Simulation summary

Within transition-state theory on HSE06-D3(BJ)//r2SCAN+rVV10 with a ωB97M-V cluster correction, the reaction Ge2H6(g) → GeH3* + GeH3* (dissociative adsorption) at two bonded surface atoms (bare Ge and bare Ge) on otherwise H-covered Si(110) (1.25 nm² cell) (remark: r2SCAN+rVV10 missed its lab check on barriers) is found to have a base-10 logarithm of the rate constant (s⁻¹) at 800 °C, with the adsorbed state as the initial state of 8.4 and a base-10 logarithm of the rate constant (s⁻¹) at 1000 °C, with the adsorbed state as the initial state of 9.1.
Within r2SCAN+rVV10, an antiparallel bilayer of HfSe2 midway between AbC AcB and AbC BaC stacking (sites lettered from the bottom, anions in capitals, in an applied vertical field D/ε0, positive upward, atoms held fixed) (remark: not checked against measurements) is found to have a relative stacking energy in a 2 V/nm applied field (AbC AcB set to zero) of 13.68 meV per unit cell.
Within transition-state theory with Eckart tunneling on CCSD(T)//ωB97X-D3(BJ), MoO2Cl2 + HI → MoO(OH)Cl2I (addition, gas phase) (remark: not checked against measurements; may be far slower at low pressure; its basis overbinds saddles with such heavy atoms, so the barrier is probably too low) is found to have a log₁₀ of the second-order rate constant (cm³ molecule⁻¹ s⁻¹) in the infinite-pressure limit at 100 °C of -23.2, a log₁₀ of the second-order rate constant (cm³ molecule⁻¹ s⁻¹) in the infinite-pressure limit at 200 °C of -21.2, a log₁₀ of the second-order rate constant (cm³ molecule⁻¹ s⁻¹) in the infinite-pressure limit at 300 °C of -19.8 and a log₁₀ of the second-order rate constant (cm³ molecule⁻¹ s⁻¹) in the infinite-pressure limit at 400 °C of -18.9.
P on Si's site in α-quartz SiO2 (P3221) was studied in r2SCAN with HSE06 band edges (remark: this method missed its lab check), where its maximum stable charge state equals 1 e and its lowest stable charge state equals -1 e.